Calculated properties

Task: estimate the DFT (r2SCAN) result for TiRhIr6 in Fm-3m.
Answer: density of states at the Fermi level with spin-orbit coupling 0.63 per eV per atom and atomisation energy per atom including spin-orbit effects 6.43 eV per atom

Q: What does DFT (r2SCAN) give for Mg2Zn2Ga in Immm?
A: The reflectance at a wavelength of 450 nm is 74 %, the reflectance at a wavelength of 550 nm is 69 %, the reflectance at a wavelength of 633 nm is 74 % and the reflectance at a wavelength of 650 nm is 73 %.

Q: What does r2SCAN+rVV10 give for BaSr2Al2P4 in C2/m?
A: The volume is 27.2 Å³/atom.

Q: What does DFT (r2SCAN) give for Ag5Zn7 in C2/m?
A: The free-carrier plasma energy without interband screening is 7.73 eV, the minimum unscreened plasma energy over polarizations is 7.54 eV, the lowest plasmon energy is 9.34 eV, the −ε_1/ε_2 at 633 nm is 1.0, the solar-weighted absorptance of an optically thick sample is 18 % and the T_vis of a 10 nm film is 23 %.

Q: What does hybrid DFT (HSE06) give for LiInSiF6 in P312?
A: The theoretical min. direct gap is 5.07 eV and the theoretical band-gap energy (incl. SOC) is 4.84 eV.

Task: estimate the DFT (r2SCAN) result for NiIr2S4 in Fd-3m.
Answer: unscreened plasma frequency 1.48 eV, rms electron group velocity at E_F 1.82 ×10⁵ m/s and ρ_0 × λ 43.2 ×10⁻¹⁶ Ω m²

Task: estimate the r2SCAN+rVV10 result for Pd3RhSe8 in R-3m.
Answer: mean atoms-in-molecules (AIM) basin volume for Pd 15.3 Å³, mean atoms-in-molecules (AIM) basin volume for Rh 15.1 Å³ and mean atoms-in-molecules (AIM) basin volume for Se 24.6 Å³

Q: What does DFT (r2SCAN) give for La3Pd8Cu in R3m?
A: The volume-specific absorption cross-section σ_abs/V of a small sphere in H₂O (400–700 nm) is 14 μm²/μm³ and the volume-specific absorption cross-section σ_abs/V of a small sphere in H₂O (700–1350 nm) is 4.4 μm²/μm³.

Q: What does DFT (r2SCAN) give for CaAu7Zn5 in Imm2?
A: The 11 component of the elastic stiffness tensor in Voigt notation is 145 GPa, the 12 component of the elastic stiffness tensor in Voigt notation is 83.0 GPa, the 13 component of the elastic stiffness tensor in Voigt notation is 83.3 GPa, the 22 component of the elastic stiffness tensor in Voigt notation is 158 GPa, the 23 component of the elastic stiffness tensor in Voigt notation is 96.3 GPa and the 33 component of the elastic stiffness tensor in Voigt notation is 192 GPa.

Task: estimate the DFT (r2SCAN) result for Hf2V3Fe in R-3m.
Answer: formation energy -0.10 eV per atom

Q: What does DFT (r2SCAN) give for CrMn5Fe2 in I4/mmm?
A: The Cr-3d N(E_F) per eV per Cr atom is 0.14, the Mn-3d N(E_F) per eV per Mn atom is 0.28 and the Fe-3d N(E_F) per eV per Fe atom is 0.41.

Q: What does r2SCAN+rVV10 give for La6AgSe5 in C2/m?
A: The spectral width of the indefinite-permittivity range is 0.00 eV and the average interband ε₂ between 800 and 2500 nm is 32.

Q: What does r2SCAN+rVV10 give for CrPSeS3 in C2/m?
A: The zz component of the Cr electric-field-gradient tensor in its principal axis system is -3.06 ×10²¹ V/m², the EFG asymmetry parameter η at the Cr site is 0.13, the magnitude of C_Q(Cr) is 11.1 MHz, the highest nuclear quadrupole resonance frequency of chromium is 5.57 MHz, the zz component of the P electric-field-gradient tensor in its principal axis system is 2.41 ×10²¹ V/m² and the EFG asymmetry parameter η at the P site is 0.96.

Task: estimate the DFT (r2SCAN) result for gallium vanadate in Pnc2.
Answer: zz component of the Ga electric-field-gradient tensor in its principal axis system -1.25 ×10²¹ V/m², EFG asymmetry parameter η at the Ga site 0.47, magnitude of C_Q(Ga) 5.17 MHz, highest nuclear quadrupole resonance frequency of gallium 2.68 MHz, zz component of the V electric-field-gradient tensor in its principal axis system -6.42 ×10²¹ V/m² and EFG asymmetry parameter η at the V site 0.99

Task: estimate the DFT (r2SCAN) result for bismuth oxysulfide in C2/c.
Answer: ρ_calc 7.93 g/cm^3

Q: What does DFT (r2SCAN) give for 99Ru Mössbauer spectroscopy of ScRu2GaC in Cmcm?
A: The Ru isomer shift relative to Ru metal is -0.23 mm/s, the electric quadrupole interaction parameter eQV_zz for ruthenium is -0.48 mm/s, the zz component of the Ru electric-field-gradient tensor in its principal axis system is -6.22 ×10²¹ V/m² and the EFG asymmetry parameter η at the Ru site is 0.53.